Calculated properties

2H-WSe2 (P63/mmc) with As on 1% of the Se sites (3.2×10²⁰ cm⁻³), bulk layered crystal, periodic array of neutral dopants, at the undoped r2SCAN+rVV10 lattice, no spin-orbit coupling | LAK on r2SCAN+rVV10 geometries (remark: not checked against measurements) | band velocity relative to the undoped band's (corrected for the array's band folding, at the Fermi surface) 0.96 | spectral weight kept by the unfolded band (at the Fermi surface) 83 % | share of the band on As (at the Fermi surface) 3.0 % | share of the band on the replaced atom before doping (at the Fermi surface) 0.3 %